First-principles data

- K2CdSnBr6 (R3): GGA-PBEsol elastic Debye temperature 136.3 K
- monoclinic HgMoO4 (C2/c, #15): r2SCAN0 calculated band gap 4.6 eV
- CsNaMoCl6 (P312), +1.2% biaxial strain in the (0001) plane: MACE-MPA-0 (machine-learned potential) lowest optical phonon at the zone centre (negative if imaginary) 21.53 cm⁻¹
- rhombohedral In3Ga2AsSb4 (R3m, #160): GGA-PBEsol (remark: without LO-TO splitting) highest zone-center phonon frequency 234 cm⁻¹
- monoclinic Ti3Se2S4 (C2/m, #12): r2SCAN+D3(BJ) density 3.951 g/cm³, mean distance to the nearest neighbour 2.436 Å, lattice constant a 5.969 Å, lattice constant b 10.34 Å, lattice constant c 5.854 Å, β of the conventional cell 90.71 °
- orthorhombic WCo2 (Immm, #71): OFR2 formation energy 0.1 eV per atom
- trigonal ZrPt2SSe5 (P3m1, #156): rVV10 (remark: without LO-TO splitting) highest zone-center phonon frequency 292 cm⁻¹
- tetragonal PtSe (P42/mmc, #131): GGA-PBEsol bulk modulus 120 GPa
- orthorhombic CsRbAu2F8 (Imm2, #44): optB88-vdW (remark: doubtful: it includes the strain energy of another functional's geometry) formation energy -1.9 eV per atom
- AgAlSeS (Cc): rev-vdW-DF2 mean electron effective mass 0.17 electron masses
- tetragonal NbZrGe2As2 (P4mm, #99): OFR2 density of states within about 0.2 eV of the Fermi level 0.253 states/eV per atom
- Ga2AlP2As (I-4m2): GFN1-xTB (tight binding) (remark: without LO-TO splitting) highest zone-center phonon frequency 370 cm⁻¹
- orthorhombic Cd3Se2Te (Pmm2, #25): GGA-PBEsol formation energy -0.5 eV per atom
- Pb3HgS4 (P4/mmm): vdW-DF lowest optical phonon at the zone centre (negative if imaginary) -47.25 cm⁻¹
- tetragonal HgPbS2 (P-4m2, #115): r²SCAN (remark: doubtful: two programs disagree under PBEsol) hole mass (harmonic mean over directions) 1.006 m_e
- orthorhombic MgCd2S2Se (Imm2, #44): r²SCAN lowest optical phonon at the zone centre (negative if imaginary) 50.25 cm⁻¹, mean electronic relative permittivity 5.048, long-wavelength refractive index (mean over directions) 2.247
- triclinic InGaAlBAsN3 (P1, #1): GGA-PBEsol bulk modulus 152 GPa
- monoclinic Ag2ZnSiSSe3 (Cm, #8), -0.8% biaxial strain parallel to (100): LDA volume 22 Å³ per atom
- Hf2Mn3Fe (R-3m): GGA-PBEsol net magnetic moment 0.5 μB per atom
- tetragonal TaNi6In (P4/mmm, #123): GGA-PBEsol elastic constant C33 300.0 GPa, elastic constant C44 125.1 GPa, Poisson's ratio (Hill average) 0.287, longitudinal speed of sound in a polycrystal 5.584 km/s, transverse speed of sound in a polycrystal 3.052 km/s, elastic Debye temperature 440.8 K
- monoclinic Mg4ZnCdO6 (C2/m, #12): N12 mean electron effective mass 0.32 electron masses
- Mg2ZnCd3Se6 (P1): GGA-PBEsol volume 26 Å³ per atom
- tetragonal La2SnSe (P4/mmm, #123): HSE06 density of states within about 0.2 eV of the Fermi level 0.176 states/eV per atom, mean Fermi velocity 6.039 10⁵ m/s, shear modulus (Hill average) 32.92 GPa, Young's modulus (Hill average) 83.00 GPa, elastic constant C11 92.97 GPa, elastic constant C12 58.82 GPa
- tetragonal Nb2Ru3In (P4/mmm, #123): HISS+SOC calculated band gap 0.0 eV